YAg3Sb2 [P-3m1] by PBEsol => density 8.403 g/cm³, mean distance to the nearest neighbour 2.848 Å, lattice constant a 4.580 Å, lattice constant c 7.135 Å, mean distance from the Y site to its 6 nearest neighbours 3.104 Å